First-principles data

formula, space group, system, functional, remark, formation energy [eV]
MoSeTe, P-3m1, "neutral Mo-on-Se antisite, under +1.2% of biaxial strain in the (0001) plane (on the ordered crystal's own axes), 24-atom cell, from the pure elements", rev-vdW-DF2, -, 4.68
PtS4Se4Sn2Zr, -, "neutral Sn-on-Se antisite (SnSe) (next to 1 Pt and 2 Sn) in a sheet, 36-atom cell, from the pure elements", DFT-PBE, doubtful: it includes the strain energy of another functional's geometry, 0.94
ordered W0.75Mo0.25B2, "P3m1, #156", "neutral B vacancy defect (VB) (site 8 of 8), 48-atom cell, from the pure elements", PET-OMat-S (machine-learned potential), -, -0.41
Bi2GeSe4, "R3m, #160", "neutral Bi vacancy defect (VBi) (site 2 of 2), 28-atom cell, from the pure elements", DFT (LDA), doubtful: it includes the strain energy of another functional's geometry, 1.81
Mg4NaSc, "F-43m, #216", "neutral interstitial C atom (C_{i}), 24-atom cell, from the pure elements", DFT-PBE, doubtful: it includes the strain energy of another functional's geometry, 0.88
Hf2CN, P-3m1, "neutral C vacancy, 36-atom cell, from the pure elements", DFT (LDA), -, 0.89
diamond cubic Si, -, "neutral interstitial Cu atom (Cu_{i}), 32-atom cell, from the pure elements", DFT-PBEsol, -, 1.31
Pt2Si3, "P6_3/mmc, #194", "neutral Si-on-Pt antisite (SiPt), 30-atom cell, Pt-rich", PET-OMAD-S (machine-learned potential), -, 2.81